First-principles data

According to LDA, CaCdAl8O14 (calcium cadmium aluminum oxide) (space group C2) has a ΔE_mix vs. C2/c CaAl4O7 and C2/c CdAl4O7 of 1.570 meV/atom.